Calculations on La₈Al₂Ge(001) (C2/m, monoclinic) (20.1 Å film) with DFT (r2SCAN) yield a density of states N(E) averaged over approximately EF ± 0.2 eV of 0.910 states/eV per atom. With GAM, we obtain for a film with its surfaces parallel to the (101) planes of Sc₅Cu₄Al (about 13 Å thick ({510} on the underlying cubic axes), with Au for the outermost Cu) a density of states N(E) averaged over approximately EF ± 0.2 eV of 0.991 states/eV per atom, a spin polarization ratio near the Fermi energy of 2.16 % and a largest on-site spin moment of 0.145 Bohr magnetons. Calculations on BaCa₂Sn(001) (Cmcm, orthorhombic) (13.5 Å film) with DFT (r2SCAN) yield a density of states N(E) averaged over approximately EF ± 0.2 eV of 0.916 states/eV per atom. Calculations on PtNi₂Cu₃(112̄0) (P3m1, trigonal) (5.2 Å film) with DFT (PBEsol) yield a density of states N(E) averaged over approximately EF ± 0.2 eV of 1.107 states/eV per atom, a spin polarization ratio near the Fermi energy of -60.02 % and a largest on-site spin moment of 0.705 Bohr magnetons.